We ran PET-OMat-S (machine-learned potential) on a neutral C antisite on the Ge site (CGe) (next to 2 Ge and 2 Si) in Ge3Si2C3 [Fmm2] (40-atom supercell, referenced to the pure elements) and found that its energy of formation is -0.9 eV.